| crystal | space group | theory | result |
|---|---|---|---|
| In<sub>5</sub>MnPt<sub>6</sub> | Immm | HSE12 | near-Fermi-level density of states (DOS, window half-width ≈ 0.4 eV) 0.264 states/eV per atom; electron spin polarization in an energy window around E<sub>F</sub> 0.08 %; maximum local spin moment 4.567 μB |
| Sc<sub>5</sub>Ir<sub>4</sub>Pd | P4/mmm | MACE-MPA-0 (machine-learned potential) | cell volume per atom 17 Å3/atom |